Computed values

An O atom (bonded to 2 Ga and 1 Zn; 3.13 Å from the defect) at an O vacancy (charge +2; the missing O was bonded to 2 Ga and 1 Zn; nearest metals Ga at 2.1 Å, Zn at 2.1 Å, Ga at 2.5 Å, Zn at 2.8 Å and Ga at 3.1 Å) in Ga-Zn-O in the amorphous phase (Ga:Zn at. ratio 2:1) was studied in HSE06 on r2SCAN geometries (remark: such values missed their lab check; a learned potential made the glass; includes a lasting rearrangement of the glass), where its ¹⁷O quadrupolar coupling constant C_Q equals 5.53 MHz.

A vacancy–chlorine defect pair (V_O–Cl_O) in baddeleyite (zirconia) (charge 0, spin 1/2, on the O site with 3 Zr at a mean 2.09 Å and the O site with 3 Zr at a mean 2.09 Å, about C1 symmetry, nucleus: Zr with 5 O at 2.11 to 2.34 Å and 1 Cl at 2.42 Å, with the most spin) was studied in HSE06 (remark: hardly checked against measurements for such a metal; much of the isotropic part may be the PAW potential's error; the isotropic part is numerically unsure by about 3 MHz; the orbital term is left out, and may be large; the isotropic part lacks core polarization), where its isotropic component of the ⁹¹Zr hyperfine tensor equals 43.2 MHz.

W/TiN(111) (Ti-terminated, clean), single adatom was studied in rev-vdW-DF2 (remark: the same calculation in r2SCAN+rVV10 missed its lab check on metal adatoms; the program warned about an electronic state), where its energy of adsorption from the free atom (negative for stable adsorption) equals -6.159 eV.

Within ωB97M-V//r2SCAN+rVV10, the reaction Zr* + 4 F* + 3 SiBr4(g) → Zr vacancy + ZrFBr3(g) + 3 SiFBr3(g) at a top Zr atom (originally bonded to 6 F) on amorphous ZrF4 (a-ZrF4) (in-plane supercell area: 1.39 nm2) (remark: r2SCAN+rVV10 missed its lab check on which materials etch; one site of one small amorphous model) is found to have an overall ΔE per removed atom of 2.01 eV.